Q: What does r2SCAN give for an excess Ru atom in non-crystalline As2Se3 (charge state 0, averaged over cells) (remark: a learned potential made the glass)?
A: The Bader charge of Ru (at the transition state of migration) is 0.29 e, the net spin moment (at the transition state of migration) is 1 μB, the distance from Ru to its nearest atom (at the transition state of migration) is 2.35 Å and the strain energy of the glass (at the transition state of migration) is 2.28 eV.

Task: estimate the PBEsol result for the band of the antisymmetric C-H stretch of CH2 bonded to two C (one mode per cell) at the reacting site after the step N-H* + Ru(EtCp)(dmpd) → N-Ru(EtCp)* + Hdmpd (dmpd = 2,4-dimethylpentadienyl) on β-Si3N4(0001) with 6.0 NH2 and 6.0 NH per nm² (1.5 nm² cell) (remark: not checked against measurements; the product may have lower forms; rough, from few k-points).
Answer: infrared intensity (per cell, summed over both in-plane directions) 12 km/mol